cubic MgInBi(1 1 0) slab (space group F4̄3m), d_slab = 12.4 Å / HSEsol / theoretical band gap Eg: 0.00 eV
Ti3Mo2 (space group R-3m), (0001) surface, 18.3 Å film / N12 / theoretical band gap Eg: 0.00 eV
TiV4Cr (space group C2/m), (010) surface, 10.4 Å film / r2SCAN+rVV10 / theoretical band gap Eg: 0.00 eV
orthorhombic Ga₂B₄AsSb₅ (space group Pmm2) / DFT-HSE06 / theoretical band gap Eg: 0.42 eV
Fe₄IrAl₅, (110) thin film, roughly 8 Å in thickness, outermost Al sites occupied by Ga / HSE12 / theoretical band gap Eg: 0.00 eV
orthorhombic Rh₃Ni (space group Pmmm) / DFT (LDA) / theoretical band gap Eg: 0.00 eV
tetragonal Mg₈La(1 1 0) slab (space group I4/mmm), d_slab = 20.3 Å / HSEsol / theoretical band gap Eg: 0.00 eV
LaScGa2 (space group Fm-3m), (110) surface, 7.5 Å film / DFT-HSE06 / theoretical band gap Eg: 0.00 eV
tetragonal Y₅PtZn₄ (space group P4/mmm) / DFT (LDA) / theoretical band gap Eg: 0.00 eV
FeZn2 (space group Cmcm), (110) surface, 10.2 Å film / DFT-r2SCAN / theoretical band gap Eg: 0.00 eV
rhombohedral Ca₂Mg₂Cu(112̄0) slab (space group R3̄m), d_slab = 7.8 Å / DFT-PBEsol / theoretical band gap Eg: 0.00 eV
WPd4 (space group I4/m), (001) surface, 5.7 Å film / DFT-r2SCAN / theoretical band gap Eg: 0.00 eV
orthorhombic BaPtNiAl₅ (space group Imm2) / DFT-HSE06 / theoretical band gap Eg: 0.00 eV
TiRu2Ni3Al4, (110) film, about 8 Å thick, with Ag for the outermost Al / HSE12s / theoretical band gap Eg: 0.00 eV
cubic Co₈MnAl₃Ga₄ (space group Pm3̄m) / DFT-PBEsol / theoretical band gap Eg: 0.00 eV
cubic Mg₂Pt₆B (space group Fm3̄m) / DFT-r2SCAN / theoretical band gap Eg: 0.00 eV